Simulation summary

| crystal | space group | method | remark | formation energy [eV per atom] |
|---|---|---|---|---|
| NbSnS₄ | Pmmn | rev-vdW-DF2 | - | -0.63 |
| Ge₂H₁₂Al₂N₂ | P2₁/c | vdW-DF3-opt1 | doubtful: it includes the strain energy of another functional's geometry | -0.14 |
| ScInGa₂Se₆ | Imm2 | PBEsol | - | -0.68 |
| Ta₂NbVC₃ | Cm | LAK | doubtful: it includes the strain energy of another functional's geometry | -0.62 |